First-principles data

Task: estimate the r²SCAN result for MoFe4Ir (#216).
Answer: mean Bader basin volume (Mo) 14.2 Å³, mean Bader basin volume (Fe) 10.6 Å³ and mean Bader basin volume (Ir) 18.9 Å³

Task: estimate the r²SCAN+rVV10 result for BaSr3Pd (#7).
Answer: mean Bader basin volume (Ba) 50.8 Å³, mean Bader basin volume (Sr) 44.7 Å³ and mean Bader basin volume (Pd) 52.4 Å³